According to r²SCAN on HSE06 geometries, Al on Si's site next to Se on Si's site in diamond cubic Si (Fd-3m) (charge 0, spin 1/2, about C3v symmetry, nucleus: Si with 4 Si at 2.36 Å, 4.5 Å from the atom with the most spin, mean of 3 alike) (remark: probably depends on the cell's size; the isotropic part lacks core polarization) has a ²⁹Si isotropic hyperfine coupling constant of -9.02 MHz and an anisotropic part b of the silicon-29 hyperfine interaction (where A∥ = a + 2b) of 0.08 MHz. According to DD-PBE0 on HSE06 geometries, Nb on the Si site in 4H-silicon carbide (4H polytype, charge -1, spin 1, on the quasi-cubic site of Si, about C3v symmetry, nucleus: Si with 4 C at 1.88 to 1.90 Å, 4.52 Å from the atom with the most spin, mean of 3 alike) (remark: the isotropic part lacks core polarization) has a ²⁹Si isotropic hyperfine coupling constant of -2.95 MHz and an anisotropic part b of the silicon-29 hyperfine interaction (where A∥ = a + 2b) of -0.12 MHz.